Task: estimate the r²SCAN result for cubic Sc12Ni6Cu in Im-3.
Answer: field gradient Vzz (Sc) -1.47 ×10²¹ V/m², field gradient's asymmetry (Sc) 0.65, quadrupole coupling size (Sc) 7.84 MHz, highest NQR line (Sc) 1.60 MHz, field gradient Vzz (Ni) -6.82 ×10²¹ V/m² and field gradient's asymmetry (Ni) 0.87